[PET-OMat-S (machine-learned potential)] tetragonal La3FeAl2O9 (P4/mmm), external pressure of 8 GPa: atomic volume = 11 Å3/atom
[GGA-PBE] zinc-blende GaSb (F-43m), +0.75% uniaxial strain along [110]: atomic volume = 30 Å3/atom
[SevenNet-0 (machine-learned potential)] rock salt zirconium monocarbide: bulk elastic modulus = 243 GPa [observed: bulk modulus 223 GPa (cubic, 293 K, polycrystal average from single-crystal data)]
[GGA-PBEsol] rhombohedral GaAl3O6 (R-3): isotropic shear modulus μ (Hill approximation) = 118.1 GPa, Hill-averaged Young's modulus = 294.1 GPa, C11 = 427.9 GPa, C12 = 137.1 GPa, C13 = 77.10 GPa
[GGA-PBEsol] monoclinic SiGe5N8 (Pm) (remark: doubtful): direction-averaged hole mass mh (harmonic mean) = 8.609 m₀
[GGA-PBE] orthorhombic Ni2Ag3Cu2Ga (Pmmm), -2% equibiaxial strain in (001): atomic volume = 14 Å3/atom
[GGA-PBEsol] monoclinic SnSiO4 (C2), uniaxially strained by +1.6% along [010], zero transverse strain: average nearest-neighbour interatomic distance = 1.701 Å, smallest first-neighbour distance of tin = 1.919 Å, longest Sn bond length in the first coordination shell = 1.944 Å
[GGA-PBE] hexagonal Zr6BiSb (P-6m2): density = 8.046 g cm⁻³, average nearest-neighbour interatomic distance = 3.134 Å, lattice constant a = 6.325 Å, unit cell dimension c = 5.231 Å, average of the 12 shortest interatomic distances from the Zr site = 3.174 Å
[PET-OMat-S (machine-learned potential)] hexagonal CaMg4Y (P-6m2): atomic volume = 27 Å3/atom
[GGA-PBEsol] orthorhombic MgGeO2 (Amm2), external pressure of 10 GPa: lattice constant a = 2.936 Å, b-axis lattice constant = 3.039 Å, unit cell dimension c = 9.450 Å, density = 5.078 g cm⁻³, average nearest-neighbour interatomic distance = 1.962 Å, smallest first-neighbour distance of germanium = 1.920 Å
[r²SCAN] InH2F (P4/mmm), +0.75% uniaxial strain along [001]: mean ε_trans = -0.062 %
[GGA-PBE] cubic Cu3GaN (Pm-3m): electronic density of states near the Fermi level (within about 0.2 eV) = 0.372 states/eV per atom
[GGA-PBE] monoclinic Ga3AlN4 (Pm), (001) biaxial strain, ε∥ = -3%, ε⊥ = 0: average nearest-neighbour interatomic distance = 1.897 Å, smallest first-neighbour distance of aluminum = 1.868 Å, longest Al bond length in the first coordination shell = 1.879 Å
[GGA-PBE] cubic Sr2MgReO6 (Fm-3m): ΔEf = -2.5 eV/atom
[LDA] Mo2Se3Te (P3m1): lowest zone-center optical phonon frequency (negative if imaginary) = 26.97 cm-1
[PET-MAD-S 1.6 (machine-learned potential)] NaNO3 (R32), +2.25% shear strain between [1-100] and [0001]: total energy per atom referenced to zero strain = 0.072 meV atom⁻¹, tangential stress = 0.119 GPa